First-principles data

Q: What does HISS give for a near-interface V_O–H defect in an a-Al2O3/ML WSe2 stack (within non-crystalline Al2O3, 1.7 Å from interface no. 1) (remark: one site in one model; one charge is only metastable; the passivant doesn't stay bonded at the defect; a nearby site is lower; a lower state of another sort isn't counted; includes a wider rearrangement of the stack; an unsure charge correction; its depth differs with its charge; the same calculation in HSE06 missed its lab check)?
A: The transition level above valence band of monolayer WSe2 (+3/+1) is -0.61 eV.